DFT results

CoPdCuIn (space group F-43m, no. 216), at 4 GPa
functional: PBEsol
volume: 14 Å³/atom

cubic BTO, +2% uniaxial strain along [111]
functional: PBEsol
me*: 0.57 m_0
measured: BaTiO3 (P4mm): electron mass = 6.5 m_e (n-type)